Computed values

CdGa₄As₄Se (space group R3m, rhombohedral) by r²SCAN (remark: without LO-TO splitting) => highest optical phonon frequency at Γ 273 cm^-1
TiNbVW intermetallic (space group F4̄3m, cubic) by GGA-PBEsol (remark: without LO-TO splitting) => highest optical phonon frequency at Γ 242 cm^-1
cubic perovskite BaMoO₃, +1.2% biaxial strain in the (001) plane by GGA-PBEsol (remark: without LO-TO splitting) => highest optical phonon frequency at Γ 583 cm^-1
WOF₄ (space group I4, tetragonal) by vdW-DF-cx (remark: without LO-TO splitting) => highest optical phonon frequency at Γ 868 cm^-1
H₃F₂ (space group P1, triclinic) by rVV10 (remark: without LO-TO splitting) => highest optical phonon frequency at Γ 4311 cm^-1
TiSe (space group P63/mmc) by r²SCAN (remark: without LO-TO splitting) => highest optical phonon frequency at Γ 265 cm^-1
Cd₃Zn₃S₂Te₄ (space group P3m1, trigonal), +2.25% shear strain between [1-100] and [0001] by Stillinger-Weber (force field) (remark: without LO-TO splitting) => highest optical phonon frequency at Γ 390 cm^-1
CsAlSe3 (space group Cc), +0.8% biaxial strain in the (001) plane by HSE (remark: without LO-TO splitting) => highest optical phonon frequency at Γ 404 cm^-1
H2Mg2O3 (space group P-3m1) by r2SCAN+D3(BJ) (remark: without LO-TO splitting) => highest optical phonon frequency at Γ 3888 cm^-1
BaZnAgSnGe (space group Imm2, orthorhombic) by r²SCAN (remark: without LO-TO splitting) => highest optical phonon frequency at Γ 176 cm^-1
ordered Zr₀.₅Ti₀.₅As (space group P6̄m2, hexagonal) by GGA-PBEsol (remark: without LO-TO splitting) => highest optical phonon frequency at Γ 302 cm^-1
ordered KNa₀.₅Li₀.₅S₀.₅Se₀.₅ (space group Pmm2, orthorhombic), +1% biaxial strain in the (100) plane by r²SCAN (remark: without LO-TO splitting) => highest optical phonon frequency at Γ 299 cm^-1